Simulation summary

Ba2Mg(BO3)2 [R-3m]
functional: r2SCAN
effective mass of conduction electrons within the a–b plane: 1.4 m_e
electron effective mass along [001]: 0.63 m_e